Calculated properties

MACE-MPA-0 (machine-learned potential) predicts that La4Ga2Al4SnGe (space group Imm2) (remark: doubtful: the cell and its end members may not have kept one structure) has an E_mix (ref. La2GaAl2Ge and La2GaAl2Sn, both P-6m2) of -1.476 meV atom⁻¹.